r2SCAN predicts that RuTcV₂ (210) in No. 225 has a workfunction of 4.0 eV.
r2SCAN gives InZr₃N (111) in No. 221 a workfunction of 4.4 eV.
r2SCAN predicts that AlPtZr₄ (111) in No. 97 has a workfunction of 3.9 eV.
r2SCAN+rVV10 gives Nd₂SiS (101) in No. 63 a workfunction of 2.9 eV.